Simulation summary

Within PET-MAD-S 1.6 (machine-learned potential), a freestanding sheet of ordered MoS<sub>0.5</sub>Se<sub>1.5</sub> (+1% uniaxial strain in its plane, at right angles to a shortest lattice vector) is found to have a strain energy of 0.966 meV per atom and a uniaxial membrane stress (negative in compression) of 1.000 N/m.

An isolated sheet of Mo2ReS3Se3 (+1.5% biaxial strain in its plane) was studied in DFT (PBEsol), where its strain energy equals 2.233 meV per atom and its average in-plane stress σ<sub>2D</sub> (+ tensile, − compressive) equals 1.292 N/m.